Computed values

Crystal; System; Theory; Bilayer binding energy [J/m²]
Sc2SeTe2; free-standing 2D crystal, bilayer, parallel stacking, Te over Sc; PBE+D3(BJ); 0.355
BiSbSeTe2; free-standing 2D crystal, bilayer, parallel stacking, Te over Sb; SevenNet-l3i5+D3(BJ) (machine-learned potential); 0.348
C; free-standing 2D crystal, parallel-stacked bilayer, C on top of C; rVV10; 0.310
Zn2PI; sheet, two layers, parallel, I over P; PET-MAD-S 1.6+D3(BJ) (machine-learned potential); 0.231
InGaS2; sheet, two layers, parallel, S over S; PET-OMat-S+D3(BJ) (machine-learned potential); 0.186
WS2; free-standing 2D crystal, double layer, interlayer rotation 180°, S at the W top site; PET-OMAD-S+D3(BJ) (machine-learned potential); 0.873
ordered In0.5Ga0.5Se; free-standing 2D crystal, bilayer, parallel stacking, Se over Ga; PET-OMAD-S+D3(BJ) (machine-learned potential); 0.479
InSe; free-standing 2D crystal, 2L, θ = 0°, Se-over-hollow registry; PBE+D3; 0.279